First-principles data

1. triclinic Zn₃HgW₂O₈ (P1), uniaxial strain ∥ [001]: -1.2%: r2SCAN E_strained − E_unstrained 0.363 meV per atom, uniaxial stress (+ tensile, − compressive) -0.690 GPa